DFT results

Calculations on Fe5N (P2/m) with r2SCAN meta-GGA yield a volume of 11 Å³ per atom. Calculations on InTiIrO5 (Cc) with r2SCAN+U yield a volume of 12 Å³ per atom. With r2SCAN meta-GGA, we obtain for dinickel germanide (#194) (spin polarization neglected) a volume of 12 Å³ per atom. Calculations on Na$_2$BaMgI$_6$ (#4) with r2SCAN meta-GGA yield a volume of 38 Å³ per atom.